When the chlorine-on-oxygen substitutional defect in InGaZnO4 (amorphous, low density, 5.53 g/cm³) (charge +1, as a chloride ion, with Cl bonded to In at 2.56 Å, In at 2.58 Å, Zn at 2.64 Å) is calculated with r2SCAN (remark: a learned potential made the glass), the highest harmonic wavenumber of the defect's atoms, with the host held is 262 cm-1 and the Bader charge of that Cl is -0.66 e.
We ran r2SCAN on Cl on O's site in amorphous In-Ga oxide (In:Ga = 2:1) (charge +1, as a chloride ion, with Cl bonded to Ga at 2.31 Å, Ga at 2.63 Å, In at 2.66 Å, In at 2.79 Å) (remark: a learned potential made the glass) and found that its highest harmonic wavenumber of the defect's atoms, with the host held is 256 cm-1 and its Bader charge of that Cl is -0.63 e.
When Cl_i in a-Ga-Zn-O (Ga:Zn = 2:1) (charge -1, as a chloride ion, with Cl bonded to Zn at 2.31 Å, Zn at 2.40 Å) is calculated with r2SCAN (remark: a learned potential made the glass), the highest harmonic wavenumber of the defect's atoms, with the host held is 291 cm-1 and the Bader charge of that Cl is -0.64 e.